Calculations on the etch step (*NH)Si(CH3)3 + HCl(g) → *NH2 + SiCl(CH3)3(g) (HCl breaking the last Si-N back bond) on OH-terminated SiO$_{2}$(101) (α-cristobalite, single silanols, 4.9 OH nm⁻²) (computational cell spanning 1.63 nm² in the surface plane) with HSE06-D3(BJ)//r2SCAN+rVV10 with a ωB97M-V cluster correction (remark: not checked against measurements; a proton is already shared or passed in the adsorbed state) yield an E$_{ads}$ = E(surface + reactant) − E(surface) − E(reactant) of -0.85 eV.